Simulation summary

Crystal; Space group; Theory; Remark; Result
Rb2AuCuSe2; C2/m, monoclinic; DFT (PBEsol); -; "mh* (harmonic average over directions) 0.381 mₑ; polycrystalline shear modulus in the Voigt-Reuss-Hill approximation 6.87 GPa; aggregate Young's modulus Y (VRH) 18.11 GPa; Poisson's ratio (Voigt–Reuss–Hill average) 0.318; vL (polycrystal) 2.297 km/s"
CaAlPO; P63mc, hexagonal; DFT (r2SCAN); -; mh* (harmonic average over directions) 0.426 mₑ
RbVOBr4; C2; DFT (PBEsol); doubtful; mh* (harmonic average over directions) 3.556 mₑ
Ba4N2FCl; R-3m, rhombohedral; DFT (LDA); -; mh* (harmonic average over directions) 2.465 mₑ
Li2NaInI4; P2/m; DFT (PBEsol); -; "mh* (harmonic average over directions) 0.661 mₑ; polycrystalline shear modulus in the Voigt-Reuss-Hill approximation 9.15 GPa; aggregate Young's modulus Y (VRH) 23.76 GPa; Poisson's ratio (Voigt–Reuss–Hill average) 0.298; vL (polycrystal) 2.689 km/s"
Ba2MgS2I2; I4/mmm, tetragonal; DFT (PBEsol); -; "mh* (harmonic average over directions) 0.862 mₑ; polycrystalline shear modulus in the Voigt-Reuss-Hill approximation 19.56 GPa; aggregate Young's modulus Y (VRH) 49.62 GPa; C11 73.44 GPa; C12 27.78 GPa"
La8Se3S9; Pm, monoclinic; DFT (r2SCAN); -; "mh* (harmonic average over directions) 0.577 mₑ; highest zone-center phonon frequency of the computed cell 296.9 cm-1; enthalpy of mixing ΔH_mix from the Pnma end members La2S3 and La2Se3 3.443 meV atom⁻¹"
LiCdP; R-3m, rhombohedral; TASK; -; mh* (harmonic average over directions) 0.318 mₑ
Li2MgGeS2Se2; C2, monoclinic; DFT (PBEsol); doubtful; mh* (harmonic average over directions) 0.720 mₑ
TiTeHI; R3m, rhombohedral; rVV10; -; "mh* (harmonic average over directions) 0.976 mₑ; polycrystalline shear modulus in the Voigt-Reuss-Hill approximation 19.37 GPa; aggregate Young's modulus Y (VRH) 49.71 GPa; C11 107.6 GPa; C12 39.80 GPa"
RbKPdBr4; Pmmm, orthorhombic; rSCAN; doubtful; mh* (harmonic average over directions) 3.271 mₑ
CsCaAs; P4/nmm; mBEEF; doubtful; mh* (harmonic average over directions) 3.112 mₑ
KAgF2; P63/mmc, hexagonal; DFT (r2SCAN); -; mh* (harmonic average over directions) 5.680 mₑ
RbBa2TaO5; Immm, orthorhombic; TASK; doubtful; mh* (harmonic average over directions) 3.219 mₑ
LiY2AuO2Te2; P-4m2, tetragonal; DFT (LDA); -; mh* (harmonic average over directions) 0.357 mₑ
Bi4TeSe5; Cm, monoclinic; DFT (LDA); doubtful: the gap is so narrow that the bands may be inverted; mh* (harmonic average over directions) 0.292 mₑ
Rb4LiH5; R-3m; DFT (PBEsol); -; mh* (harmonic average over directions) 1.250 mₑ
scandium(III) telluride (Sc2Te3); R-3c, rhombohedral; mBJ; -; mh* (harmonic average over directions) 0.218 mₑ
ZnCdN12; P1, triclinic; DFT (PBEsol); -; "mh* (harmonic average over directions) 2.926 mₑ; polycrystalline shear modulus in the Voigt-Reuss-Hill approximation 5.61 GPa; aggregate Young's modulus Y (VRH) 14.92 GPa; highest zone-center phonon frequency of the computed cell 2211 cm-1; Poisson's ratio (Voigt–Reuss–Hill average) 0.331; vL (polycrystal) 2.868 km/s"
Cs2RbInF4; P2/m; DFT (PBEsol); doubtful; mh* (harmonic average over directions) 1.516 mₑ
HfSn2GeO8; Cmmm; DFT (PBEsol); -; "mh* (harmonic average over directions) 1.671 mₑ; polycrystalline shear modulus in the Voigt-Reuss-Hill approximation 99.94 GPa; aggregate Young's modulus Y (VRH) 257.9 GPa; Poisson's ratio (Voigt–Reuss–Hill average) 0.290; vL (polycrystal) 6.772 km/s"
CsSrIrH6; F-43m, cubic; rev-vdW-DF2; doubtful; mh* (harmonic average over directions) 8.479 mₑ
AuReO4; I-4, tetragonal; DFT (r2SCAN); doubtful: it relaxed to a cell whose proportions differ from the given one's by over 8%; mh* (harmonic average over directions) 1.598 mₑ
RbMgBiCl6; P312, trigonal; DFT (PBEsol); doubtful; mh* (harmonic average over directions) 8.082 mₑ